Computed values

PET-MAD-S 1.6 (machine-learned potential) predicts that a neutral helium interstitial (Heᵢ) in Pd₂CsF₅ (space group C2/m, #12) (32-atom host supercell, chemical potentials taken from the elemental phases) (remark: doubtful: the cells may differ in a second way, such as a distortion that only some of them made, so their differences needn't come from the stated change) has a defect formation energy of 0.25 eV.